First-principles data

Rh2InSi (P4/mmm), neutral Rh vacancy (VRh), 32-atom cell | AM05 | density of states within about 0.4 eV of the Fermi level 0.357 states/eV per atom
alpha-copper(II) orthovanadate (P-1) | PBEsol | density of states within about 0.4 eV of the Fermi level 0.319 states/eV per atom | largest spin moment on one atom 0.505 μB